formula, space group, system, method, remark, result
alpha-Al2O3, R-3c, "Hf on Al's site next to a vacancy of Al, charge +1, spin 3/2, about C1 symmetry, nucleus: O with 4 Al at 1.88 to 2.05 Å, 5.12 Å from the atom with the most spin", PBEsol on HSE06 geometries, the ground state is unsure, ¹⁷O A_iso -6.83 MHz; anisotropic part b of the ¹⁷O hyperfine interaction (A∥ = a_iso + 2b) -11.8 MHz; CQ(¹⁷O) -1.73 MHz; spin-up minus spin-down electron count in the atom's Voronoi cell 0.217 electrons
the product complex of the gas-phase ligand exchange WBr5 + AlCl3 → WBr4Cl + AlBrCl2, -, doublet, r2SCAN-D4//ωB97X-D3(BJ), not checked against measurements; strong spin-orbit coupling is left out, enthalpy at 298 K with respect to the infinitely separated reactants -93.6 kJ/mol
interface model of orthorhombic Hf0.5Zr0.5O2(100) on a-SiO2, -, Hf atom (bonded to 6 O at 1.99 to 2.59 Å and 1 H at 2.03 Å; bonded to the added H; 0.8 Å into the orthorhombic Hf0.5Zr0.5O2 from the interface) at an O vacancy with added 2 H (charge +2; at the interface) in a stack, r2SCAN ΔSCF on HSE06 geometries, atoms' shifts narrowly missed their lab check; one small model of the interface; the alloy is an ordered stand-in; the frozen core made Hf's shifts 21% too large in test molecules, Hf 4f XPS shift relative to the mean line of pristine orthorhombic Hf0.5Zr0.5O2 0.61 eV
a-InGaO (In:Ga = 1:1), -, "Ga atom (bonded to 4 O; 2.94 Å from the defect) at an O vacancy with one H 4.3 Å away (charge -1; as H on metal; the missing O was bonded to 1 In and 2 Ga; the metals nearest to the vacant site are Ga at 1.6 Å, Ga at 1.7 Å, In at 1.8 Å, Ga at 2.7 Å and Ga at 4.2 Å)", r²SCAN, "such values missed their lab check; a learned potential made the glass; metals trap two of the electrons, and in HSE06 such forms are almost never as stable as charge +1", ⁷¹Ga NMR quadrupolar coupling parameter C_Q 9.7 MHz; η (EFG) 0.31
interstitial O near the interface of orthorhombic Hf0.5Zr0.5O2(100) on amorphous Al2O3, -, "4.1 Å into the amorphous Al2O3 from interface 1, bonded to 3 Al at charge 0, bonded to 3 Al at charge -2, Fermi level at the VBM of orthorhombic Hf0.5Zr0.5O2, against O2 molecules", r²SCAN, one site in one model; not checked against measurements, "formation energy, charge state -2 3.67 eV"
CH2CHCHC* → CHCHCHC* + H* on θ-CuAl2(101) (Al/Cu-terminated), -, -, harmonic transition-state theory on RPBE//rev-vdW-DF2, the surface itself rearranges, "log10(k1/s⁻¹), forward step, T = 200 °C 3.0; log10(k1/s⁻¹), forward step, T = 300 °C 4.8; log10(k1/s⁻¹), forward step, T = 400 °C 6.1"
"Si dangling bond (backed by three N) after F addition, near the Si3N4/GaN(1-100) interface", -, 5.0 angstroms inside the Si3N4 (amorphous) from interface 2, r²SCAN, "one site in one model; the site was built around H, so may be tight; a lower structure may be missing; not checked against measurements", "final-minus-initial energy of the passivation reaction, exchanging atoms with molecular F2, at EF = Ev + Eg/2 of GaN -3.79 eV; reaction energy for defect + HF → passivated defect + 1/2 H2 (negative if exothermic), Fermi level at midgap of GaN -0.97 eV"
a-GaZnO (Ga:Zn = 2:1), -, "Ga atom (bonded to 4 O; 2.52 Å from the defect) at an O vacancy (charge +2; the missing O was bonded to 2 Ga and 1 Zn; nearest metals Ga at 2.3 Å, Ga at 2.5 Å, Ga at 2.6 Å, Zn at 3.1 Å and Ga at 3.4 Å)", r²SCAN, "not checked against measurements; a learned potential made the glass; without the cell's charged background, about 0.2 eV higher per unit of positive charge; with the core hole its sign may differ", initial-state ΔBE(Ga 1s) vs. the Ga mean in the defect-free film 0.28 eV; initial-state Ga 1s core-level binding energy shift relative to the same atom in the defect-free structure 0.12 eV